Calculated properties

Within r²SCAN+rVV10, triclinic C12H12Br2CdN2O2 (P-1) is found to have an elastic constant (C11) of 29.8 GPa, an elastic constant (C12) of 12.1 GPa, an elastic constant (C13) of 20.6 GPa, an elastic constant (C22) of 40.4 GPa, an elastic constant (C23) of 17.2 GPa and an elastic constant (C33) of 40.3 GPa.
tetragonal As3La2MnRh4 (P-4m2) was studied in r²SCAN, where its plasma frequency equals 1.83 eV, its rms Fermi velocity equals 2.11 ×10⁵ m/s, its resistivity times mean free path equals 34.6 ×10⁻¹⁶ Ω m², its lowest plasma frequency equals 1.18 eV, its highest plasma frequency equals 2.08 eV and its resistivity times mean free path along best axis equals 27.1 ×10⁻¹⁶ Ω m².
rhombohedral InO3Sb (R-3) was studied in r²SCAN+rVV10, where its energy of formation equals -1.62 eV per atom.
Within r²SCAN+rVV10, orthorhombic BaSbTe3 (P2_12_12_1) is found to have a shear modulus of 16.7 GPa, a Young's modulus of 41.9 GPa, a Poisson ratio of 0.25, a density of 6.00 g/cm³, a hydrostatic bulk modulus of 27.5 GPa and a universal anisotropy index of 0.94.
cubic LaNi4Y (F-43m) was studied in r²SCAN, where its nearest neighbours (Ni–Ni) equals 2.53 Å, its nearest neighbours (La–Ni) equals 2.99 Å and its nearest neighbours (Y–Ni) equals 2.99 Å.
Within r²SCAN, monoclinic Li5NpSe5 (C2/m) is found to have a hole mass (along b) of 2.6 m_e, a hole mass (along [10−1]) of 6.1 m_e and a hole mass (at 24° from the normal to the ab plane) of 11 m_e.
Bi2SiO5 (C2/c) was studied in r²SCAN, where its calculated least direct gap with spin-orbit coupling equals 3.05 eV.
Within r²SCAN+rVV10 shifted to the HSE06 gap, C5H2Cl2N4 (P212121) is found to have a refractive index at 589 nm (along a) of 1.90, a refractive index at 589 nm (along b) of 2.01 and a refractive index at 589 nm (along c) of 1.72.